Calculated properties

Zr2Si (I4/mcm, no. 140) / r2SCAN / r2SCAN resistivity of a square wire of width 8 nm at 300 K 19.8 micro-ohm cm
Ti3SiC2 MAX phase / r2SCAN / r2SCAN resistivity of a square wire of width 8 nm at 300 K 32.6 micro-ohm cm
Y3Bi2Te (P-3m1) / r2SCAN / r2SCAN resistivity of a square wire of width 8 nm at 300 K 59.9 micro-ohm cm
Nb5Sb4 (I4/m, no. 87) / r2SCAN / r2SCAN resistivity of a square wire of width 8 nm at 300 K 61.2 micro-ohm cm
SrAgIn4 (Cmcm, no. 63) / r2SCAN / r2SCAN resistivity of a square wire of width 8 nm at 300 K 43.4 micro-ohm cm
BiSc3Te2 (R-3m, no. 166) / r2SCAN / r2SCAN resistivity of a square wire of width 8 nm at 300 K 52.9 micro-ohm cm
HfRh2 (Pnma, no. 62) / r2SCAN / r2SCAN resistivity of a square wire of width 8 nm at 300 K 62.7 micro-ohm cm
Zr6CuBi2 (P-62m, no. 189) / r2SCAN / r2SCAN resistivity of a square wire of width 8 nm at 300 K 32.3 micro-ohm cm
Y4P3Se (I4/mmm, no. 139) / r2SCAN / r2SCAN resistivity of a square wire of width 8 nm at 300 K 35.4 micro-ohm cm
LaZn2 (Imma, no. 74) / r2SCAN / r2SCAN resistivity of a square wire of width 8 nm at 300 K 93.4 micro-ohm cm
Hf2Ge (I4/mcm, no. 140) / r2SCAN / r2SCAN resistivity of a square wire of width 8 nm at 300 K 20.2 micro-ohm cm
AlB2-type MgB2 (P6/mmm) / r2SCAN / r2SCAN resistivity of a square wire of width 8 nm at 300 K 17.6 micro-ohm cm
Sc4As3Se (Cmmm, no. 65) / r2SCAN / r2SCAN resistivity of a square wire of width 8 nm at 300 K 32.3 micro-ohm cm
Ca2Cu2Si3 (Cmcm, no. 63) / r2SCAN / r2SCAN resistivity of a square wire of width 8 nm at 300 K 31.8 micro-ohm cm
Sm4IrTl (F-43m, no. 216) / r2SCAN / r2SCAN resistivity of a square wire of width 8 nm at 300 K 270.9 micro-ohm cm
TiRhSi (Pnma, no. 62) / r2SCAN / r2SCAN resistivity of a square wire of width 8 nm at 300 K 105.0 micro-ohm cm
HfZr3N4 (R-3m, no. 166) / r2SCAN / r2SCAN resistivity of a square wire of width 8 nm at 300 K 25.0 micro-ohm cm
Y3Cu2Ge4 (C2/m, no. 12) / r2SCAN / r2SCAN resistivity of a square wire of width 8 nm at 300 K 50.4 micro-ohm cm
IrCuAl2 (Fm-3m, no. 225) / r2SCAN / r2SCAN resistivity of a square wire of width 8 nm at 300 K 25.5 micro-ohm cm
Th4GeAs3 (Cmmm, no. 65) / r2SCAN / r2SCAN resistivity of a square wire of width 8 nm at 300 K 29.0 micro-ohm cm
AgCd5 (Cm, no. 8) / r2SCAN / r2SCAN resistivity of a square wire of width 8 nm at 300 K 19.9 micro-ohm cm
LaGeSb (Cmcm, no. 63) / r2SCAN / r2SCAN resistivity of a square wire of width 8 nm at 300 K 30.5 micro-ohm cm
MgHf4N5 (C2/m, no. 12) / r2SCAN / r2SCAN resistivity of a square wire of width 8 nm at 300 K 28.3 micro-ohm cm
InSnTe2 (R-3m, no. 166) / r2SCAN / r2SCAN resistivity of a square wire of width 8 nm at 300 K 74.9 micro-ohm cm